Computed values

At the harmonic transition-state theory on rev-vdW-DF2 level, HCHO(a) → HCO(a) + H(a) on Ru(0001) precovered with 1.3 2,4-dimethylpentadienyl/nm² (1.59 nm² cell, dmpd: 2,4-dimethylpentadienyl) (remark: this method missed its lab check on clean surfaces' barriers; an adsorbed state may be short-lived) shows a log10(k_rev/s⁻¹) at 300 °C, per site at unit coverages of 7.1.

According to harmonic transition-state theory on rev-vdW-DF2, the elementary step SiH4* + F* ⟶ SiH3* + HF* on F-precovered Ir(211) at 12.8 F per nm² (1.09 nm² cell) (remark: this method missed its lab check on clean surfaces' barriers; the layer rearranges into a higher form than its reference, and a lower one may exist; an adsorbed state may be short-lived; a pose with a barely broken bond is lower; the products may have a lower form, or attract) has a log10(k_rev/s⁻¹) at 300 °C, per site at unit coverages of -0.3.

According to harmonic transition-state theory on RPBE//rev-vdW-DF2, HCOOH* → HCOO* + H* on Rh(211) precovered with 9.4 CO/nm² (1.07 nm² cell) has a log10(k_rev/s⁻¹) at 300 °C, per site at unit coverages of 8.2 and a decadic logarithm of the reactive sticking coefficient at 300 °C in the absence of blocking by the layer of -19.2.

At the harmonic transition-state theory on r2SCAN+rVV10//rev-vdW-DF2 level, the reaction AlCpCl2* → AlCl2* + (Cp)* on Al-terminated NiAl(100) (remark: the same calculation in rev-vdW-DF2 missed its lab check on barriers) shows a log10(k_rev/s⁻¹) at 300 °C, per site at unit coverages of 7.9 and a log₁₀ of the surface reaction probability per collision from the gas phase at 300 °C of 0.0.

According to harmonic transition-state theory on rev-vdW-DF2, the reaction I2* → 2 I* on Mo/Si-terminated tetragonal MoSi2(110) (remark: this method missed its lab check on barriers; no saddle, as the path falls straight to the products; a reactant or product has no intact minimum) has a log10(k_rev/s⁻¹) at 300 °C, per site at unit coverages of -5.0.

According to harmonic transition-state theory on RPBE//rev-vdW-DF2, the reaction MoO(acac)2(OH)* → MoO2(acac)2* + H* on Mo(321) (acac: acetylacetonate) (remark: a lower minimum than the products' lies just after the saddle) has a log10(k_rev/s⁻¹) at 300 °C, per site at unit coverages of 5.1.

According to harmonic transition-state theory on rev-vdW-DF2, the reaction Si3H8* → SiH3SiH2SiH2* + H* on Ni/Si-terminated NiSi(111) precovered with 1.3 iPr-amd per nm² (1.54 nm² cell, iPr-amd: N,N'-diisopropylacetamidinate) (remark: this method missed its lab check on clean surfaces' barriers; getting through the layer probably has a higher barrier) has a log10(k_rev/s⁻¹) at 300 °C, per site at unit coverages of 3.1 and a decadic logarithm of the reactive sticking coefficient at 300 °C in the absence of blocking by the layer of -0.8.